First-principles data

According to r2SCAN+D4, CuGaO2 (Cmmm) (remark: doubtful) has an electronic density of states near the Fermi level (within about 0.2 eV) of 0.229 states/eV per atom. At the PBE level, CuNi2TeO6 (R3, no. 146) shows an electronic density of states near the Fermi level (within about 0.2 eV) of 0.435 states/eV per atom, a spin polarisation in the vicinity of the Fermi level of -93.36 % and a largest on-site spin moment of 1.447 μB. At the GFN1-xTB (tight binding) level, anti-CdI2-type dititanium monoxide shows an electronic density of states near the Fermi level (within about 0.2 eV) of 2.047 states/eV per atom and a mean magnitude of the group velocity on the Fermi surface of 0.810 10⁵ m/s. According to WC, dhcp aluminium (P63/mmc, no. 194) has an electronic density of states near the Fermi level (within about 0.2 eV) of 0.402 states/eV per atom. According to r2SCAN, dinickel germanide (P63/mmc, no. 194) (10 GPa) has an electronic density of states near the Fermi level (within about 0.2 eV) of 0.553 states/eV per atom. At the LDA level, hafnium monosilicide (Cmmm, no. 65) shows an electronic density of states near the Fermi level (within about 0.2 eV) of 0.416 states/eV per atom. According to BLYP, Fe4Pt (R-3m) has an electronic density of states near the Fermi level (within about 0.2 eV) of 0.737 states/eV per atom, a spin polarisation in the vicinity of the Fermi level of -57.94 % and a largest on-site spin moment of 2.724 μB. At the PBE level, thulium mononitride (Fm-3m, no. 225) (remark: not the ground state) shows an electronic density of states near the Fermi level (within about 0.2 eV) of 4.918 states/eV per atom, a mean magnitude of the group velocity on the Fermi surface of 0.606 10⁵ m/s, a spin polarisation in the vicinity of the Fermi level of -94.39 % and a largest on-site spin moment of 1.713 μB. According to PBE, AuMnP (P-62m, no. 189) (same cell size and shape as CuMnP) has an electronic density of states near the Fermi level (within about 0.2 eV) of 0.443 states/eV per atom, a spin polarisation in the vicinity of the Fermi level of -57.82 % and a largest on-site spin moment of 1.532 μB. According to PBE, Gd3AlC (Pm-3m) has an electronic density of states near the Fermi level (within about 0.2 eV) of 0.477 states/eV per atom, a spin polarisation in the vicinity of the Fermi level of -13.99 % and a largest on-site spin moment of 6.821 μB. At the r2SCAN level, Au3In2Sn (C2/m) shows an electronic density of states near the Fermi level (within about 0.2 eV) of 0.270 states/eV per atom. At the LDA level, LaRh2InBi (I4mm) shows an electronic density of states near the Fermi level (within about 0.2 eV) of 0.732 states/eV per atom.